Calculated properties

Q: What does HSE06-D3(BJ)//r2SCAN+rVV10 give for the etch step (*O)2Si(CH3)2 + HF(g) + H2O(g) → (*O)SiF(CH3)2 + *OH + H2O(g) (HF breaking the Si-O back bond, with H2O as the proton's relay) on a-SiO<sub>2</sub> with Si-CH<sub>3</sub> species at an areal density of 4.1 nm⁻² (at the Si that starts bonded to O at 1.64, O at 1.65, C at 1.84 and C at 1.85 Å, whose 1.65 Å bond breaks, 1.45 nm² cell) (remark: not checked against measurements; a lower adsorbed state, with the proton already passed, may exist; one patch of a glass that a learned potential made; one site of one small amorphous model)?
A: The co-adsorption energy of both molecules before reaction (negative if bound) is -1.06 eV.

Task: estimate the r2SCAN+rVV10 result for the etch step (*Si)SiI3 + HF(g) + H2O(g) → *SiH + H2O(g) + SiI3F(g) (HF breaking the last Si-Si back bond, with H2O as the proton's relay) on hydrogen-terminated silicon (111) with one Si-H bond per top-layer atom (1.15 nm² cell) (remark: not checked against measurements).
Answer: co-adsorption energy of both molecules before reaction (negative if bound) -0.84 eV, reaction energy (from the separated reactants to the separated products) -0.92 eV, reaction energy (from the separated reactants to the adsorbed products, before desorption) -1.44 eV and desorption energy of both gaseous products 0.51 eV

Task: estimate the ωB97M-V//r2SCAN+rVV10 with a CCSD(T) cluster correction result for the etch step (*N)2(*NH)Si(NH2) + HF(g) + NH3(g) → (*N)(*NH)SiF(NH2) + *NH + NH3(g) (HF breaking the Si-N back bond (to *N), with NH3 as the proton's relay) on β-Si3N4(0001) with 6.0 NH2 and 6.0 NH per nm² (1.50 nm² cell) (remark: not checked against measurements).
Answer: co-adsorption energy of both molecules before reaction (negative if bound) -1.02 eV

Task: estimate the rev-vdW-DF2//r2SCAN+rVV10 result for the etch step (*Ge)GeF3 + HF(g) + HF(g) → *GeH + GeF4(g) + HF(g) (HF breaking the last Ge-Ge back bond, with a second HF as the proton's relay; once the site has reacted with 2 HF) on dimerized Ge(100)-(2×1) with one terminal Ge-H bond per dimer atom (1.28 nm² cell) (remark: not checked against measurements).
Answer: co-adsorption energy of both molecules before reaction (negative if bound) -0.76 eV and reaction energy (from the separated reactants to the separated products, at the best site found) 0.58 eV

Task: estimate the r2SCAN+rVV10 result for the etch step (*Si)2(*SiH)GeF + HF(g) + H2O(g) → (*Si)(*SiH)GeF2 + *SiH + H2O(g) (HF breaking the Ge-Si back bond, with H2O as the proton's relay) on Si0.5Ge0.5(100)-(2×1), with one H on each dimer atom (at a site where one Ge atom starts bonded to F at 1.76, Si at 2.40, Si at 2.41, Si at 2.45 Å, 1.22 nm² cell) (remark: not checked against measurements; one random arrangement of the alloy).
Answer: co-adsorption energy of both molecules before reaction (negative if bound) -1.06 eV